At the r2SCAN with spin–orbit coupling level, tetragonal Au2PbS4 [I4_1/a, No. 88] shows a spin splitting of the valence band of 0.00 meV, a linear-in-k valence-band spin-splitting parameter of 0.00 eV Å, a spin splitting Δ_CB of 0.00 meV and a SOC-induced spin-splitting parameter α (conduction band) of 0.00 eV Å.

At the r²SCAN level, VRh6Ir [P4/mmm] shows a DOS at the Fermi level (SOC included) of 0.99 per eV per atom and a cohesive energy per atom with spin-orbit coupling (SOC) of 5.51 eV per atom.

At the r2SCAN with spin–orbit coupling level, monoclinic BaS8Si2Y2 [Cc, No. 9] shows a spin splitting of the valence band of 4 meV and a spin splitting Δ_CB of 14 meV.

At the r²SCAN level, ScMg4 [I4/m] shows a 400–700 nm absorption cross section per volume of a sphere in water in the small-particle limit of 14 μm²/μm³ and a 700–1350 nm absorption cross section per volume of a sphere in water in the small-particle limit of 5.0 μm²/μm³.

At the r²SCAN level, TiW2B2 [P4/mbm] shows a DOS at the Fermi level (SOC included) of 0.19 per eV per atom and a cohesive energy per atom with spin-orbit coupling (SOC) of 7.03 eV per atom.

According to r2SCAN+rVV10, RaSnS3 [Pnma] has an average Bader volume per Ra atom of 28.5 Å3, an average Bader volume per Sn atom of 15.2 Å3 and an average Bader volume per S atom of 28.1 Å3.

According to r2SCAN+rVV10, K3TaSe4 [Pnma] has an occupation n_3p per K atom of 6.0, a potassium 3p band centre (filled states only, valence band top at zero) of -13.28 eV, an occupation n_5d per Ta atom of 3.7, an occupation n_4p per Se atom of 4.8 and a selenium 4p band centre (filled states only, valence band top at zero) of -1.56 eV.

At the r²SCAN level, trigonal CeGeHZn [P3m1, No. 156] shows an occupation n_5d per Ce atom of 2.2, a cerium 5d band centre (filled states only, valence band top at zero) of -3.07 eV, an occupation n_4f per Ce atom of 1.2, a cerium 4f band centre (filled states only, valence band top at zero) of -0.24 eV, an occupation n_3d per Zn atom of 9.9 and a zinc 3d band centre (filled states only, valence band top at zero) of -7.75 eV.

According to r²SCAN, MgRh2Cu [P4/mmm] has a ΔH_f of -0.17 eV per atom.

At the r2SCAN+U level, triclinic CoO3V [P-1, No. 2] shows a 45 component of the elastic stiffness tensor in Voigt notation of 2.5 GPa, a 46 component of the elastic stiffness tensor in Voigt notation of -0.5 GPa and a 56 component of the elastic stiffness tensor in Voigt notation of -4.7 GPa.

At the r²SCAN level, CaNi6Ga6 [Immm] shows an ε_2 at 3 eV excluding the intraband (Drude) term of 13 and an ε_2 at 5 eV excluding the intraband (Drude) term of 8.9.

At the r²SCAN level, tetragonal CuMnRh2 [P4/mmm, No. 123] shows an average interband contribution to Im(ε) in the 800–2500 nm range of 46.

According to r²SCAN, orthorhombic CuEuNdS3 [Pnma, No. 62] has a shear modulus of elasticity of 40.7 GPa, an E of 103 GPa, a Poisson's ratio σ of 0.26, a calculated density of 5.93 g/cm^3, a bulk modulus (K) of 72.0 GPa and an elastic anisotropy (universal index) of 0.19.

At the r²SCAN level, tetragonal CoGeZr [P4/nmm, No. 129] shows a magnitude of C_Q(Co) of 27.7 MHz, a Co NQR frequency ν_NQR (highest line) of 5.94 MHz, a germanium electric field gradient (V_zz) of 1.83 ×10²¹ V/m², a η_Q(Ge) of 0.00, a magnitude of C_Q(Ge) of 8.67 MHz and a Ge NQR frequency ν_NQR (highest line) of 1.45 MHz.

At the r2SCAN+rVV10 level, triclinic C24H22Cu2I2N4 [P-1, No. 2] shows an occupation n_2p per N atom of 3.2, a nitrogen 2p band centre (filled states only, valence band top at zero) of -6.26 eV, an occupation n_1s per H atom of 0.7, a hydrogen 1s band centre (filled states only, valence band top at zero) of -6.88 eV, an occupation n_3d per Cu atom of 9.8 and a copper 3d band centre (filled states only, valence band top at zero) of -1.52 eV.

According to r²SCAN, tetragonal Cr2IrNi [P4/mmm, No. 123] has a theoretical SOC-corrected band gap of 0.00 eV.

According to r2SCAN with spin–orbit coupling, tetragonal Br2F4PtRb2 [I4/mmm, No. 139] has a r2SCAN-calculated gap including spin-orbit effects of 1.52 eV.

At the r2SCAN+rVV10 level, triclinic C30H18O6 [P-1, No. 2] shows a DOS effective mass m_d* of the conduction band of 4.8 m0, an effective DOS N_c (T = 300 K) of 2.6e+20 per cm³, a CB1–CB2 separation of 0.22 eV, an effective mass of a hole (m*_h) of 1.5 m0, an effective hole mass for density of states calculations of 3.8 m0 and an effective density of states in the valence band at 300 K of 1.9e+20 per cm³.

At the r²SCAN level, triclinic AgOZr6 [P-1, No. 2] shows a ΔH_f of -0.69 eV per atom.

At the r²SCAN level, SrCa2Ir [Pnma] shows a Sr 4d projected DOS at the Fermi level (states/eV per Sr atom) of 0.57, a Ca 3d projected DOS at the Fermi level (states/eV per Ca atom) of 0.34 and an Ir 5d projected DOS at the Fermi level (states/eV per Ir atom) of 0.29.

At the r2SCAN+rVV10 level, tetragonal SbSc2Te [P4/mmm, No. 123] shows an occupation n_3d per Sc atom of 1.9, a DOS-weighted average of E − E_F over occupied Sc 3d states of -2.86 eV, an occupation n_5s per Sb atom of 1.6, a DOS-weighted average of E − E_F over occupied Sb 5s states of -10.03 eV, an occupation n_5p per Sb atom of 4.1 and a DOS-weighted average of E − E_F over occupied Sb 5p states of -3.08 eV.

At the r²SCAN level, orthorhombic HfZr7 [Immm, No. 71] shows a DOS at the Fermi level (SOC included) of 1.01 per eV per atom and a cohesive energy per atom with spin-orbit coupling (SOC) of 5.62 eV per atom.

According to r2SCAN+rVV10 shifted to the HSE06 gap, C7H6O3S [P21/c] has a refractive index n_b at 589 nm of 1.71, a n(589 nm) nearly ⊥ bc of 1.93 and an index of refraction at 589 nm for light polarized 8° from the c-axis of 2.19.

At the r²SCAN level, tetragonal AlIn2Ti3 [P4/mmm, No. 123] shows an ε_2 at 3 eV excluding the intraband (Drude) term of 12 and an ε_2 at 5 eV excluding the intraband (Drude) term of 14.